DFT results

gas-phase reaction IrCp(CO)(SMe2) → IrCp(CO) + Me2S / a collision-limit estimate on ωB97M(2)//PBE0-D3(BJ) (remark: not checked against measurements; a ground state's spin is unsure) / maximum possible log10 k∞ at 200 °C, k∞ in s⁻¹ -5.4 / maximum possible log10 k∞ at 300 °C, k∞ in s⁻¹ -1.0 / maximum possible log10 k∞ at 400 °C, k∞ in s⁻¹ 2.1
gas-phase reaction HfF4(PH3) → HfF4 + PH3 / a collision-limit estimate on ωB97M(2)//PBE0-D3(BJ) (remark: not checked against measurements) / maximum possible log10 k∞ at 200 °C, k∞ in s⁻¹ 11.8 / maximum possible log10 k∞ at 300 °C, k∞ in s⁻¹ 12.6
gas-phase reaction TiCl4(NMe3) → TiCl4 + NMe3 / a collision-limit estimate on CCSD(T)//PBE0-D3(BJ) (remark: not checked against measurements) / maximum possible log10 k∞ at 200 °C, k∞ in s⁻¹ 10.2 / maximum possible log10 k∞ at 300 °C, k∞ in s⁻¹ 11.7 / maximum possible log10 k∞ at 400 °C, k∞ in s⁻¹ 12.7
gas-phase reaction SeCl2 → SeCl + Cl / a collision-limit estimate on PBE0-D3(BJ) (remark: not checked against measurements) / maximum possible log10 k∞ at 200 °C, k∞ in s⁻¹ -11.4 / maximum possible log10 k∞ at 300 °C, k∞ in s⁻¹ -6.7 / maximum possible log10 k∞ at 400 °C, k∞ in s⁻¹ -3.3
gas-phase reaction [InMe2(NMe2)]2 → 2 InMe2(NMe2) / a collision-limit estimate on ωB97M-V//PBE0-D3(BJ) (remark: not checked against measurements) / maximum possible log10 k∞ at 200 °C, k∞ in s⁻¹ -2.4 / maximum possible log10 k∞ at 300 °C, k∞ in s⁻¹ 1.4 / maximum possible log10 k∞ at 400 °C, k∞ in s⁻¹ 4.1
gas-phase reaction Mo(CO)5(NCMe) → Mo(CO)5 + MeCN, NCMe: acetonitrile / a collision-limit estimate on CCSD(T)//PBE0-D3(BJ) (remark: not checked against measurements) / maximum possible log10 k∞ at 200 °C, k∞ in s⁻¹ 4.2 / maximum possible log10 k∞ at 300 °C, k∞ in s⁻¹ 6.7 / maximum possible log10 k∞ at 400 °C, k∞ in s⁻¹ 8.4
the gas-phase reaction Hf(MeCp)(OEt)3 → Hf(MeCp)(OEt)2 + OEt / a collision-limit estimate on r²SCAN-D4//PBE0-D3(BJ) (remark: not checked against measurements) / maximum possible log10 k∞ at 200 °C, k∞ in s⁻¹ -28.7 / maximum possible log10 k∞ at 300 °C, k∞ in s⁻¹ -20.1 / maximum possible log10 k∞ at 400 °C, k∞ in s⁻¹ -14.1
gas-phase reaction Ge(OH)3 → Ge(OH)2 + OH / a collision-limit estimate on ωB97M(2)//PBE0-D3(BJ) (remark: not checked against measurements) / maximum possible log10 k∞ at 200 °C, k∞ in s⁻¹ -5.3 / maximum possible log10 k∞ at 300 °C, k∞ in s⁻¹ -1.5 / maximum possible log10 k∞ at 400 °C, k∞ in s⁻¹ 1.2
gas-phase reaction GeH3(tBu) → GeH3 + tBu / a collision-limit estimate on CCSD(T)//PBE0-D3(BJ) (remark: not checked against measurements) / maximum possible log10 k∞ at 200 °C, k∞ in s⁻¹ -13.3 / maximum possible log10 k∞ at 300 °C, k∞ in s⁻¹ -7.6 / maximum possible log10 k∞ at 400 °C, k∞ in s⁻¹ -3.6
gas-phase reaction MoF4Cl → MoF4 + Cl / a collision-limit estimate on r²SCAN-D4//PBE0-D3(BJ) (remark: not checked against measurements) / maximum possible log10 k∞ at 200 °C, k∞ in s⁻¹ -15.7 / maximum possible log10 k∞ at 300 °C, k∞ in s⁻¹ -10.0 / maximum possible log10 k∞ at 400 °C, k∞ in s⁻¹ -6.1
gas-phase reaction TiEt3 → TiEt2 + Et / a collision-limit estimate on CCSD(T)//PBE0-D3(BJ) (remark: not checked against measurements) / maximum possible log10 k∞ at 200 °C, k∞ in s⁻¹ -9.6 / maximum possible log10 k∞ at 300 °C, k∞ in s⁻¹ -4.7 / maximum possible log10 k∞ at 400 °C, k∞ in s⁻¹ -1.2
gas-phase reaction Si(NMe2)2(OiPr)2 → Si(NMe2)2(OiPr) + OiPr / a collision-limit estimate on CCSD(T)//PBE0-D3(BJ) (remark: not checked against measurements) / maximum possible log10 k∞ at 200 °C, k∞ in s⁻¹ -37.2 / maximum possible log10 k∞ at 300 °C, k∞ in s⁻¹ -27.0 / maximum possible log10 k∞ at 400 °C, k∞ in s⁻¹ -19.9
gas-phase reaction SiCl3(hfac) → SiCl3 + hfac, hfac: hexafluoroacetylacetonato / a collision-limit estimate on PBE0-D3(BJ) (remark: not checked against measurements) / maximum possible log10 k∞ at 200 °C, k∞ in s⁻¹ -22.0 / maximum possible log10 k∞ at 300 °C, k∞ in s⁻¹ -14.5 / maximum possible log10 k∞ at 400 °C, k∞ in s⁻¹ -9.3
gas-phase reaction FeCp(SiH3)(CO)2 → FeCp(CO)2 + SiH3 / a collision-limit estimate on PBE0-D3(BJ) (remark: not checked against measurements) / maximum possible log10 k∞ at 200 °C, k∞ in s⁻¹ -6.7 / maximum possible log10 k∞ at 300 °C, k∞ in s⁻¹ -2.2 / maximum possible log10 k∞ at 400 °C, k∞ in s⁻¹ 1.0
gas-phase reaction [Hf(NHMe)4]2 → 2 Hf(NHMe)4 / a collision-limit estimate on PBE0-D3(BJ) (remark: not checked against measurements) / maximum possible log10 k∞ at 200 °C, k∞ in s⁻¹ 5.5 / maximum possible log10 k∞ at 300 °C, k∞ in s⁻¹ 8.4 / maximum possible log10 k∞ at 400 °C, k∞ in s⁻¹ 10.3
gas-phase reaction Sr(iPrCp)2 → Sr(iPrCp) + iPrCp / a collision-limit estimate on ωB97M-V//PBE0-D3(BJ) (remark: not checked against measurements) / maximum possible log10 k∞ at 200 °C, k∞ in s⁻¹ -21.4 / maximum possible log10 k∞ at 300 °C, k∞ in s⁻¹ -14.0 / maximum possible log10 k∞ at 400 °C, k∞ in s⁻¹ -8.8